Simulation summary

We ran r2SCAN+D3(BJ)-ATM on the (010) surface of orthorhombic LaYPt$_{2}$ (Amm2) (3.8 Å film) and found that its near-Fermi-level density of states (DOS, window half-width ≈ 0.2 eV) is 0.640 states/eV per atom.

We ran PBEsol on monoclinic InBiS$_{2}$ (P2$_{1}$/m) and found that its near-Fermi-level density of states (DOS, window half-width ≈ 0.2 eV) is 0.148 states/eV per atom.

We ran LDA on the (10-10) surface of trigonal NbW$_{2}$ (P-3m1) (7.8 Å film) and found that its near-Fermi-level density of states (DOS, window half-width ≈ 0.2 eV) is 0.979 states/eV per atom.

When CaHf4Zn5 (P4/mmm) is calculated with r2SCAN+SOC, the near-Fermi-level density of states (DOS, window half-width ≈ 0.2 eV) is 0.334 states/eV per atom.

We ran OFR2 on the (010) surface of monoclinic Ag$_{5}$SnSe$_{6}$ (C2/m) (17.3 Å film) and found that its near-Fermi-level density of states (DOS, window half-width ≈ 0.2 eV) is 0.517 states/eV per atom.

When the (010) surface of orthorhombic Rh$_{2}$B (Pnma) (5.7 Å film) is calculated with HSE06, the near-Fermi-level density of states (DOS, window half-width ≈ 0.2 eV) is 0.407 states/eV per atom.

We ran PBEsol on Sr6GeN2 (C2/m) and found that its near-Fermi-level density of states (DOS, window half-width ≈ 0.2 eV) is 0.566 states/eV per atom.

When the (110) surface of tetragonal Ir$_{3}$Pt (P4/mmm) (3.8 Å film) is calculated with r2SCAN+SOC, the near-Fermi-level density of states (DOS, window half-width ≈ 0.2 eV) is 1.649 states/eV per atom.

When the (100) surface of tetragonal HfCoSi (P4/nmm) (7.4 Å film) is calculated with r2SCAN+rVV10, the near-Fermi-level density of states (DOS, window half-width ≈ 0.2 eV) is 0.638 states/eV per atom.

When the (110) surface of tetragonal MgY$_{2}$Ag (P4/mmm) (13.0 Å film) is calculated with r2SCAN, the near-Fermi-level density of states (DOS, window half-width ≈ 0.2 eV) is 1.051 states/eV per atom.

When the (100) surface of tetragonal Ti$_{2}$ZnSn (I4/mmm) (4.0 Å film) is calculated with r2SCAN, the near-Fermi-level density of states (DOS, window half-width ≈ 0.2 eV) is 1.740 states/eV per atom.

We ran rev-vdW-DF2 on tetragonal MgSc$_{3}$Ir$_{2}$ (P4/mmm) and found that its near-Fermi-level density of states (DOS, window half-width ≈ 0.2 eV) is 0.453 states/eV per atom.